{"formula": "Mo(CH2CHCH2)Cp adsorbed on Mo(321)", "xc": "rev-vdW-DF2", "remark": "this method missed its lab check", "formation energy (against Mo(s), CH4(g) and H2(g)) [eV]": 4.90}
{"formula": "SiCl₃ on Si-terminated TiSi(210) (b < c < a setting)", "xc": "optB88-vdW//rev-vdW-DF2", "remark": "the same calculation in rev-vdW-DF2 missed its lab check", "formation energy (against HCl(g), SiH4(g) and H2(g)) [eV]": -4.09}